Task: estimate the PBEsol on HSE06 geometries result for V_O–C_O in monoclinic HfO2 (charge +1, spin 1/2, on the O site with 4 Hf at a mean 2.20 Å and the O site with 3 Hf at a mean 2.08 Å, about C1 symmetry, nucleus: Hf with 6 O at 2.05 to 2.23 Å and 1 C at 2.34 Å, 2.34 Å from the atom with the most spin) (remark: this charge is never the stable one; the isotropic part lacks core polarization).
Answer: isotropic component of the ¹⁷⁷Hf hyperfine tensor 63.1 MHz and dipolar ¹⁷⁷Hf hyperfine coupling constant T (A∥ = a_iso + 2T) 11.3 MHz